initially bare Mo(110), then modified (added F: 4.8 per nm²), recoil ejection of F from the surface, kick along the outward normal to the F atom, which has 3 F-Mo bonds to the surface and is outermost, 0.84 nm² cell at 0 K, one trajectory after a recoil of 5.613 eV
functional: r2SCAN molecular dynamics
remark: the fragment may still share charge with the slab where its flight was stopped
sphere-integrated magnetic moment on the F after 7.32 fs: 0.00 μ_B
sphere-integrated magnetic moment on the F after 15.6 fs: 0.00 μ_B
sphere-integrated magnetic moment on the F after 23.72 fs: 0.00 μ_B
sphere-integrated magnetic moment on the F after 35.4 fs: 0.00 μ_B
sphere-integrated magnetic moment on the F after 49.33 fs: 0.39 μ_B
sphere-integrated magnetic moment on the F after 62.14 fs: 0.45 μ_B

rearranged form of amorphous Al2O3 with F, recoil ejection of F from the surface, kick along the outward normal to the F atom, which has 2 F-Al bonds to the surface and lies 1.58 Å below the highest atom, 1.11 nm² cell at 0 K, one trajectory after a recoil of 9.44 eV
functional: r2SCAN molecular dynamics
remark: a learned potential made the glass
sphere-integrated magnetic moment on the F after 60.2 fs: 0.48 μ_B